{"compound": "C10H10Cl2N2OS", "space_group": "P-1", "method": "r2SCAN+rVV10", "energy spacing of the two uppermost valence bands [eV]": 0.00}
{"compound": "C6H15BrN2O4", "space_group": "P21", "method": "r2SCAN+rVV10", "energy spacing of the two uppermost valence bands [eV]": 0.03}
{"compound": "Sr4Ga2O7", "space_group": "P21/c", "method": "r2SCAN meta-GGA", "energy spacing of the two uppermost valence bands [eV]": 0.00}
{"compound": "CsBa2IO6", "space_group": "R-3", "method": "r2SCAN meta-GGA", "energy spacing of the two uppermost valence bands [eV]": 0.15}
{"compound": "TeF4", "space_group": "P212121", "method": "r2SCAN+rVV10", "energy spacing of the two uppermost valence bands [eV]": 0.00}
{"compound": "C28H14F10N4", "space_group": "P-1", "method": "r2SCAN+rVV10", "energy spacing of the two uppermost valence bands [eV]": 0.10}
{"compound": "GeSiON2", "space_group": "Cm", "method": "r2SCAN meta-GGA", "energy spacing of the two uppermost valence bands [eV]": 0.36}
{"compound": "La2OS2", "space_group": "Pnma", "method": "r2SCAN meta-GGA", "energy spacing of the two uppermost valence bands [eV]": 0.01}